{"compound": "AuRhO₂", "space_group": "R3̄m, #166", "method": "DFT-HSE06", "remark": "doubtful: two programs disagree under PBEsol", "c lattice constant [Å]": 18.24, "nearest-neighbor distance averaged over all atoms [Å]": 2.044, "shortest Au–neighbor distance in the first coordination shell [Å]": 2.057, "longest Au–neighbour distance in the first coordination sphere [Å]": 2.057}